{"formula": "Ruddlesden–Popper O10Sr4Ti3", "case": "+0.8% uniaxial strain along [100]", "xc": "PET-OMat-S (machine-learned potential)", "strain energy per atom [meV atom⁻¹]": 0.559, "σ_uniaxial (tensile > 0) [GPa]": 1.743}
{"formula": "Ti", "sg": "Im-3m, cubic", "xc": "PBE", "remark": "doubtful: the cell is unstable against strain in DFT", "elastic tensor component C11 [GPa]": 91.89, "elastic tensor component C12 [GPa]": 113.5, "elastic tensor component C44 [GPa]": 40.58}
{"formula": "As2Ba2Mn3O2", "sg": "I-4m2, tetragonal", "case": "-2% uniaxial strain along [110]", "xc": "PBEsol", "average volume per atom [Å3/atom]": 17.9}
{"formula": "Ti4AlN3", "sg": "P63/mmc", "case": "-2.4% uniaxial strain along [11-20]", "xc": "GFN1-xTB (tight binding)", "strain energy per atom [meV atom⁻¹]": 4.861, "σ_uniaxial (tensile > 0) [GPa]": -6.559}